First-principles data

Ca6ZrO8 (Fm-3m), interstitial Cu by r²SCAN, against HSE06's band edges => donor CTL below the CB minimum 1.03 eV, deepest defect energy level (above the VBM or below the CBM, whichever is closer) 1.38 eV, acceptor CTL w.r.t. VBM 4.79 eV
(0001)-oriented MgSi4C4O surface (P3m1) by r²SCAN+rVV10 => γ_surf 2.64 J/m^2
antifluorite beryllium carbide, H interstitial defect (H_i) by the study of a defect (r²SCAN, against HSE06's band edges) => defect formation energy E_f (E_F at midgap, most favorable chemical potentials) 3.12 eV
RbBaZrNbO6 (P42/mmc) by HSE06 => computed lowest direct bandgap 3.74 eV